Simulation summary

| Compound | Functional | Remark | Length of the first reactant's platinum–fluorine bond undergoing reaction [angstrom] | Mayer bond order of the reacting Pt-F bond in the first reactant | Hirshfeld partial charge on the Pt atom of the first reactant [e] |
|---|---|---|---|---|---|
| reaction of Pt(NH₂)₃F₃ with NH₃ to form Pt(NH₂)₄F₂ and HF in the gas phase | ωB97X-D3(BJ) | spin-contaminated | 1.95 | 0.66 | 0.78 |